{"compound": "BeCN2", "space_group": "I-4m2", "method": "r2SCAN", "theoretical Eg (direct) [eV]": 4.59}
{"compound": "KLi2As", "space_group": "Pmmn", "method": "r2SCAN", "cell volume per atom [Å^3/atom]": 23.3}
{"compound": "MnV4Se8", "space_group": "F-43m", "method": "r2SCAN and HSE06", "remark": "signs depend on the cell's orientation", "d14 [pC/N]": 1.5}
{"compound": "Cr2Bi6O15", "space_group": "Ccc2", "method": "r2SCAN", "remark": "without LO-TO splitting", "highest Γ-point phonon frequency [cm^-1]": 968}